Computed values

| crystal | symmetry | case | method | remark | result |
|---|---|---|---|---|---|
| SrPbCuO₃ | Imm2, orthorhombic | at 2.5 GPa | PET-OMat-S (machine-learned potential) | - | cell volume per atom 14.8 Å³/atom |
| HfGeO₄ (hafnium germanate) | Cmmm, orthorhombic | - | r²SCAN | - | speed of sound (shear waves, polycrystal) 3.934 km/s; Debye temperature (elastic) 587.6 K |
| SnGeSi₂O₈ | Cmm2, orthorhombic | - | SevenNet-0+D3(BJ) (machine-learned potential) | - | bulk modulus 231 GPa |
| BiVS₄ | P6̄m2, hexagonal | uniaxial [112̄0] strain of +2.4% | PBE+D3(BJ) | - | cell volume per atom 20.1 Å³/atom |
| Sn3Si | P-4m2 | - | PET-OMAD-S (machine-learned potential) | - | polycrystalline shear modulus in the Voigt-Reuss-Hill approximation 20.30 GPa; Young's modulus E in the Hill approximation 53.25 GPa; elastic constant C11 80.25 GPa; elastic constant C12 24.40 GPa; elastic constant C13 37.18 GPa; elastic constant C33 66.58 GPa |
| Cd₅SeTe₄ | R3m, rhombohedral | - | r²SCAN | - | formation energy per atom -0.59 eV per atom |
| BaCaMn2O6 | P4/mmm | +1.5% biaxial strain in the (001) plane, other dimensions held | GGA-PBE | not the ground state | mean nearest-neighbour distance 2.101 angstrom; minimum distance from Ba to its nearest neighbors 2.781 angstrom; d_max from Ba to its first coordination shell 2.811 angstrom |
| W₃Ta₄ | R3̄m, rhombohedral | - | AM05 | - | electronic DOS in a window of about ±0.2 eV centered on the Fermi energy 0.880 states/eV per atom |